Q: What does HSE06 give for P on Si's site next to interstitial O in β-Si3N4 in P63/m (net spin 1 μB at charge -2 and 0 μB at charge -3, in a metastable form at charge -3) (remark: one charge is never the lowest (negative U); one vibration describes it poorly; such barriers missed their lab check, and real ones can be far lower)?
A: The classical electron capture barrier at charge -2 from the configuration coordinate diagram is 0.74 eV, the Marcus activation energy for electron capture by the defect in charge state -2 is 0.06 eV and the Marcus-theory energy barrier to hole capture, initial charge -3 is 0.80 eV.

Task: estimate the r²SCAN result for an O atom (bonded to 2 In and 1 Ga; 2.90 Å from the defect) at an O vacancy holding one H (charge -1; as H on metal; the missing O was bonded to 1 In and 2 Ga; nearest metals In at 1.8 Å, Ga at 1.8 Å, Ga at 2.4 Å, Zn at 2.8 Å and In at 2.9 Å) in amorphous In-Ga-Zn oxide (In:Ga:Zn = 2:3:1) (remark: such values missed their lab check; a learned potential made the glass; metals trap two of the electrons, and in HSE06 such forms are almost never as stable as charge +1).
Answer: nuclear quadrupole coupling constant C_Q of ¹⁷O 5.48 MHz and EFG asymmetry parameter η 0.20

Task: estimate the r²SCAN result for a defect pair of hydrogen in an interstitial position and magnesium replacing titanium in tetragonal SrTiO3 (charge -1, Cs symmetry, local vibrational mode: the highest of 3, mainly a stretch of O-H) (remark: the perfect host has unstable modes in r2SCAN; rough, as the stretch pulls hard on its neighbours).
Answer: mode frequency (harmonic) 3485 cm⁻¹, harmonic LVM frequency ω after D-for-H substitution at the defect 2538 cm⁻¹ and harmonic LVM frequency with one ¹⁶O located 0.97 Å from the defect H replaced by ¹⁸O 3473 cm⁻¹

Q: What does harmonic transition-state theory on optB88-vdW//rev-vdW-DF2 give for the reaction MoH2Cp2* → MoHCp2* + H* on Mo(110) precovered with 11.4 O per nm² (1.75 nm² cell) (remark: the same calculation in rev-vdW-DF2 missed its lab check on clean surfaces' barriers; an adsorbate's ring lies on the surface, and has nearly left its metal; the layer has a lower arrangement that the search missed; the barrier may be far too high, as the path may not begin at the reactant's lowest pose; the layer rearranges into a higher form than its reference, and a lower one may exist; only an estimate, as no saddle converged; may be too fast, as any rise to the separated fragments isn't counted)?
A: The decadic logarithm of the forward rate coefficient in s⁻¹ at 200 °C is 4.6, the decadic logarithm of the forward rate coefficient in s⁻¹ at 300 °C is 6.1 and the decadic logarithm of the forward rate coefficient in s⁻¹ at 400 °C is 7.2.

Task: estimate the r²SCAN+rVV10 result for the etch step (*O)3Si(OH) + HF(g) + H2O(g) → (*O)3SiF + H2O(g) + H2O(g) (HF replacing OH, with H2O as the proton's relay) on amorphous SiO2 terminated with free OH groups at 1.4 per nm² (at the Si that starts bonded to O at 1.62, O at 1.63, O at 1.65 and O at 1.66 Å, whose 1.62 Å bond breaks, 1.45 nm² cell) (remark: one patch of a glass that a learned potential made; one site of one small amorphous model; the surface is metastable, as it has a lower form).
Answer: newly formed Si–F bond distance in the product state 1.58 Å

Task: estimate the RPBE on r²SCAN geometries result for W on Ta's site in TaB2 in P6/mmm (remark: not checked against measurements).
Answer: defect formation energy of dissolved W, chemical potentials fixed by bulk W and bulk Ta 1.76 eV

Q: What does DD-r²SCAN give for C on Si's site next to C on Si's site in 3C-SiC in F-43m (in its lowest form at each charge) (remark: the pair may not be bound; not checked against measurements)?
A: The V_rel (q = 0) is -19.2 Å^3, the lower bound over defect orientations of the formation energy change per unit tensile biaxial strain in the (001) plane, defect charge 0 is 370 meV/%, the max. slope of formation energy vs. (001) biaxial tensile strain across orientational variants of the defect, charge 0 is 396 meV/%, the strain sensitivity of the defect formation energy under [110] uniaxial tensile stress, signed minimum over orientations (q = 0) is 196 meV/% and the highest slope of formation energy vs. tensile strain among defect orientations, uniaxial stress along [110], charge 0 is 212 meV/%.

Task: estimate the HSE06 on r²SCAN+rVV10 geometries result for layered hexagonal (held flat) AlN with Mg on 16.7% of the cation sites and Sn on 16.7% of the cation sites (stress-free, one quasi-random Al32Mg8Sn8N48 cell) (remark: this method missed its lab check).
Answer: calculated band gap (counting any defect levels) 2.52 eV